Calculated properties

revPBE predicts that sodium substituting for strontium in BaSrGa₃Al (P3m1) (1 in 4) has a DOS near EF (about ±0.4 eV) of 0.562 states/eV per atom.

SCAN predicts that Ni₃Zn (Pm3̄m) has a DOS near EF (about ±0.4 eV) of 0.795 states/eV per atom, a DOS spin polarization near EF of -53.13 % and a largest single-site spin moment (m_max) of 0.512 μ_B.

DFT (r2SCAN) gives a 2D slab of Mo₃WSe₆Te₂ (remark: doubtful) an E_vac − E_CBM of 3.71 eV.

PET-OMat-S (machine-learned potential) gives KNaI₂ (R3̄m) a heat of formation of -1.48 eV per atom.

DFT (r2SCAN) gives sodium substituting for lead (next to 3 S, 1 Se and 2 Te) in Pb₄S₂SeTe (P2/m) (1 in 16) a computed maximum bandgap in the neighbourhood of the Fermi energy of 0.673 eV and a computed energy gap between occupied and unoccupied states of 0.000 eV.

PBE+rVV10L predicts that a (010)-oriented surface of PtNiSi₂ (Pmc2₁) (17.4 Å film) has an electron work function of 4.75 eV.

DFT (r2SCAN) predicts that a (010)-oriented surface of GeSc₂SeTe₃ (Imm2) (11.6 Å film) has a computed E_gap of 0.56 eV.

DFT-PBEsol gives La substituting for Y in YCu (Pm-3m) (6.25% La) a DOS near EF (about ±0.4 eV) of 0.731 states/eV per atom.

DFT-PBEsol predicts that a (001)-oriented surface of PdAu (P2/m) (4.6 Å film) has an electron work function of 5.49 eV.

DFT-PBE gives the (110) surface of FeCoMn2 (F-43m) (4.0 Å film) a largest single-site spin moment (m_max) of 3.670 μ_B.

DFT (LDA) gives a 2D slab of diphosphorus triselenide (P2₁/c) (3 layers) an E_vac − E_CBM of 3.68 eV.

PET-OMat-S (machine-learned potential) gives a (100)-oriented surface of VTiO₄ (Cmmm) (6.5 Å film) a surface energy γ of 0.24 J/m².